Cu2Al7 intermetallic (P-31m, trigonal), lattice fixed to that of Ag2Al7; MS2 (remark: doubtful); density of states within about 0.2 eV of the Fermi energy 0.360 states/eV per atom
MnNi7 intermetallic (Fm-3m, cubic), -2.25% (001) biaxial strain; r²SCAN; crystallographic density Dx 9.113 g/cm3; average distance from each atom to its closest neighbor 2.428 Å; smallest first-neighbour distance of manganese 2.428 Å; distance from manganese to the furthest atom in its first coordination sphere 2.487 Å; (001) out-of-plane strain 2.485 %
cadmium mercury beryllium selenide Cd2HgBe2Se5 (R3m, rhombohedral); SevenNet-0+D3(BJ) (machine-learned potential); lowest optical phonon frequency at Γ (imaginary shown as negative) 15.89 cm-1
calcium bismuth bromide Ca2BiBr (R-3m, rhombohedral); SOGGA11; lowest optical phonon frequency at Γ (imaginary shown as negative) -34.24 cm-1
MgSc2O4 (Imma); HSE06; computed minimum direct band gap 6.181 eV; Voigt–Reuss–Hill shear modulus 68.87 GPa; VRH-averaged elastic modulus E 181.3 GPa; isotropic Poisson ratio (VRH) 0.316; vL (polycrystal) 8.441 km/s; shear sound speed (polycrystalline) 4.374 km/s
TaIrAuNi intermetallic (I-4m2, tetragonal); HSE06; mean atomic volume 14.6 Å³ per atom
GePb2SSe2 (Imm2, orthorhombic); r²SCAN; mh* (harmonic average over directions) 0.154 m_e
CaMg3Se4 (Cm), -3.6% uniaxial strain along [010]; r2SCAN+D3(BJ); mean atomic volume 27.6 Å³ per atom
GeRu6Si2 (P-62m, hexagonal), lattice fixed to that of Pd6GeSi2; HISS (remark: doubtful: the cell isn't fully relaxed); magnetic moment per atom 0.51 Bohr magnetons per atom
K3RbGe2As4 (Cm); r2SCAN+D3(BJ) (remark: doubtful: it includes the strain energy of another functional's geometry); ΔEf -0.52 eV atom⁻¹
titanium zinc silicide TiZn2Si (P4/mmm, tetragonal), +2% (001) biaxial strain; r²SCAN; lowest optical phonon frequency at Γ (imaginary shown as negative) 151.6 cm-1
Ga5InNPSb4 (Pmm2, orthorhombic); PBEsol; bulk modulus B 63 GPa